Q: What does PBEsol give for the (101) surface of Li4SSe in P4/mmm (6.7 Å film)?
A: The surface energy γ is 0.35 J/m2.

Task: estimate the HSE06 result for a Bi substitutional on Sb (site 1 of 3) in Al₂AsSb in Cm (1 in 8).
Answer: substitution energy E_sub 0.52 eV

Q: What does TASK give for the Ca₂CdAsSb(100) surface in Cmc2₁ (4.4 Å film)?
A: The electron affinity is 2.12 eV.

Task: estimate the r²SCAN result for the LiCdInSe₃(010) surface in Cm (4.2 Å film).
Answer: electron affinity 3.66 eV

Task: estimate the HSEsol result for the PrSF(100) surface in P4/nmm (5.8 Å film).
Answer: magnetic moment 0.44 μ_B/atom

Task: estimate the HSE06 result for Zn2AlIn3Si2N8 in C2.
Answer: average distance between Al and its 4 nearest neighbours 1.911 Å and average distance between In and its 4 nearest neighbours 2.122 Å

Task: estimate the r²SCAN result for a Ge substitutional on Al (site 2 of 2) in Ga₂Al₂BAs₅ in R3m (1 in 8).
Answer: cell parameter a 3.910 Å, unit-cell parameter c 47.97 Å, average distance from the impurity site to the 4 nearest atoms 2.470 Å and lattice volume change on a per-atom basis 0.529 %

Q: What does WC give for neutral antisite La on the Al sublattice in LaZnAl₂Si in I4mm (25-atom cell, from the pure elements) (remark: doubtful: it includes the strain energy of another functional's geometry)?
A: The E_form is 1.67 eV.